First-principles data

| compound | space group | case | functional | remark | result |
|---|---|---|---|---|---|
| CsRbPt<sub>3</sub>S<sub>4</sub> | No. 63 | - | r²SCAN | - | formation enthalpy -0.9 eV/atom |
| HfSi<sub>3</sub>O<sub>8</sub> | No. 12 | - | DFT-LDA | - | crystal density 6.192 g/cm3; average nearest-neighbor distance 1.797 Å; cell parameter a 8.502 Å; lattice parameter b 5.708 Å; c-axis lattice parameter 4.322 Å; angle between the a and c axes of the conventional cell 92.27 ° |
| Mg5ZnTe6 | P31m | - | PET-OMAD-S (machine-learned potential) | - | bulk elastic modulus 36 GPa |
| HfCl<sub>4</sub> | No. 13 | - | rev-vdW-DF2 | - | m<sub>e</sub>* 2.30 m₀ |
| Tl<sub>2</sub>VCS | No. 187 | magnetic moments reversed on every other (10-11) plane | DFT-LDA | - | crystal density 8.931 g/cm3; average nearest-neighbor distance 2.422 Å |
| ordered Ge<sub>0.5</sub>Si<sub>0.5</sub>O<sub>2</sub> | No. 65 | lattice fixed to that of SnSiO<sub>4</sub> | GGA-PBEsol | doubtful | static ε<sub>r</sub> 25 |
| MoVTe<sub>4</sub> | No. 187 | - | DFT-LDA | doubtful: it includes the strain energy of another functional's geometry | formation enthalpy -0.3 eV/atom |
| Pb<sub>3</sub>S<sub>2</sub>Se | No. 164 | - | r²SCAN | doubtful: it includes the strain energy of another functional's geometry | formation enthalpy -0.7 eV/atom |
| NbWO<sub>4</sub> | No. 65 | [100] axis strained uniaxially by +1.5% | PET-OMAD-S (machine-learned potential) | - | elastic strain energy 4.843 meV atom⁻¹; uniaxial stress (+ tensile, − compressive) 9.087 GPa |
| Mg<sub>3</sub>S<sub>2</sub>Se | No. 146 | - | r²SCAN | - | formation enthalpy -1.6 eV/atom |
| zinc-blende Sn<sub>0.5</sub>Ge<sub>0.5</sub> | - | - | GFN1-xTB (tight binding) | without LO-TO splitting | maximum zone-center phonon frequency (no LO-TO splitting) 228 cm⁻¹ |
| La<sub>5</sub>Fe<sub>4</sub>Ni<sub>2</sub>Zn<sub>11</sub> | No. 65 | - | GGA-PBE | - | formation enthalpy -0.2 eV/atom |